Simulation summary

[evGW0@r2SCAN] Na2MgHgF6 (R3), -1% uniaxial strain along [1-100]: calculated minimum direct energy gap = 7.161 eV
[hybrid DFT (HSE06)] Cs2SrSnCl6 (#225): calculated minimum direct energy gap = 4.468 eV